Formula & Space group & Case & Functional & Remark & E$_{surf}$ [J/m2] & experimental value \\
\hline
KH2MnPO5 & Pmn21 & (100) surface, 8.5 Å film & PBEsol & not the ground state & 0.5 & - \\
Sc2Rh4Pt2B & I4/mmm & (101) surface, 18.4 Å film & SevenNet-0 (machine-learned potential) & - & 1.4 & - \\
trigonal Y$_{3}$PS$_{2}$ & P$\bar{3}$m1, No. 164 & (11$\bar{2}$0) slab, 7.8-Å-thick slab & PBEsol & - & 1.4 & - \\
rhombohedral V$_{7}$Fe$_{6}$ intermetallic & R$\bar{3}$m, No. 166 & (10$\bar{1}$1) slab, 4.0-Å-thick slab & PBEsol & doubtful & 3.4 & - \\
cubic ZrIrCoZn intermetallic & F$\bar{4}$3m, No. 216 & (110) slab, 6.5-Å-thick slab & MS-PBEl & doubtful: it includes the strain energy of another functional's geometry & 2.2 & - \\
hexagonal Zr$_{2}$TiAl$_{3}$ intermetallic & P6$_{3}$/mmc, No. 194 & (10$\bar{1}$0) slab, 14.0-Å-thick slab & r2SCAN & - & 1.7 & - \\
YTlSeTe & P-6m2 & (11-20) surface, 4.2 Å film & r2SCAN & - & 0.4 & - \\
cubic ZrCu$_{2}$In intermetallic & Fm$\bar{3}$m, No. 225 & (110) slab, 4.5-Å-thick slab & HSE06 & doubtful: it includes the strain energy of another functional's geometry & 1.4 & - \\
tetragonal hafnium tungsten oxide (HfWO$_{4}$) & I4$_{1}$md, No. 109 & (110) slab, 4.8-Å-thick slab & r2SCAN+D3(BJ)-ATM & - & 1.6 & - \\
tetragonal Ag$_{3}$Cu$_{7}$ intermetallic & P4/mmm, No. 123 & (101) slab, 11.2-Å-thick slab & MACE-MPA-0 (machine-learned potential) & - & 1.2 & - \\
orthorhombic Ti$_{5}$Cu intermetallic & Cmmm, No. 65 & (100) slab, 4.0-Å-thick slab & HSE12 & doubtful: it includes the strain energy of another functional's geometry & 1.7 & - \\
TaNi7As2 & I4/mmm & (100) surface, 3.7 Å film & r2SCAN & - & 1.8 & - \\
Mg4In3Ga2 & C2/m & (100) surface, 9.2 Å film & vdW-DF-C09 & doubtful: it includes the strain energy of another functional's geometry & 0.8 & - \\
orthorhombic VPt$_{5}$Ni$_{6}$ intermetallic & Immm, No. 71 & (001) slab, 11.3-Å-thick slab & HISS & doubtful: it includes the strain energy of another functional's geometry & 2.0 & - \\
tetragonal LaPtAuGa$_{2}$ intermetallic & P4/nmm, No. 129 & (110) slab, 8.7-Å-thick slab & r2SCAN & - & 1.2 & - \\
tetragonal Co$_{2}$NiAg intermetallic & P4mm, No. 99 & (110) slab, 7.3-Å-thick slab & PBEsol & - & 1.9 & - \\
tetragonal lanthanum iron germanide (LaFeGe$_{3}$) & I4mm, No. 107 & (100) slab, 6.5-Å-thick slab & PBEsol & - & 1.3 & - \\
SrCa2N2 & P-3m1 & (11-20) surface, 11.8 Å film & r2SCAN+rVV10 & - & 1.2 & - \\
monoclinic hafnium zirconium molybdenum carbide (HfZr$_{2}$MoC$_{4}$) & C2/m, No. 12 & (010) slab, 8.1-Å-thick slab & HSE12 & doubtful: it includes the strain energy of another functional's geometry & 3.2 & - \\
hexagonal magnesium copper phosphide (MgCuP) & P6$_{3}$mc, No. 186 & (11$\bar{2}$0) slab, 9.9-Å-thick slab & r2SCAN & doubtful: the cells may differ in a second way, such as a distortion that only some of them made, so their differences needn't come from the stated change & 0.8 & - \\
MnBSi & P21/m & (010) surface, 7.1 Å film & PBEsol & - & 2.7 & - \\
CoNi & Pnma & (010) surface, 7.9 Å film & r2SCAN & - & 2.3 & - \\
Hg3Zn2SeTe4 & Imm2 & (010) surface, 8.9 Å film & r2SCAN+D4 & doubtful: it includes the strain energy of another functional's geometry & 0.3 & - \\
FeIr2Rh & I4/mmm & (100) surface, 5.7 Å film & LDA & doubtful: it includes the strain energy of another functional's geometry & 3.5 & - \\
Sn2Ge3Te5 & Cm & (010) surface, 6.4 Å film & PET-MAD-S 1.6 (machine-learned potential) & - & 0.4 & - \\
tetragonal CaMgIn intermetallic & P4/nmm, No. 129 & (100) slab, 13.4-Å-thick slab & WC & doubtful: it includes the strain energy of another functional's geometry & 0.9 & - \\
ScNbO4 & C2/c & (010) surface, 15.7 Å film & PBEsol & doubtful: the cells may differ in a second way, such as a distortion that only some of them made, so their differences needn't come from the stated change & 1.2 & - \\
LaRu2NiGa4 & R-3m & (10-10) surface, 4.8 Å film & HSE06 & doubtful: it includes the strain energy of another functional's geometry & 1.5 & - \\
alpha-Cr & - & (311) slab, 3.8-Å-thick slab & PBEsol & doubtful & 3.6 & Cr (bcc, Im-3m): mean surface energy = 2.32 J/m² (best value, extrapolated to 0 K) \\
orthorhombic LuSn$_{2}$ intermetallic & Cmcm, No. 63 & (001) slab, 10.6-Å-thick slab & PET-MAD-S 1.6 (machine-learned potential) & - & 1.0 & - \\
monoclinic silver cadmium aluminum telluride (AgCdAlTe$_{3}$) & Cm, No. 8 & (010) slab, 6.6-Å-thick slab & HISS+SOC & doubtful: it includes the strain energy of another functional's geometry & 0.3 & - \\
tetragonal MoNi$_{2}$Al intermetallic & P4/mmm, No. 123 & (110) slab, 7.6-Å-thick slab & MACE-MPA-0 (machine-learned potential) & - & 2.1 & - \\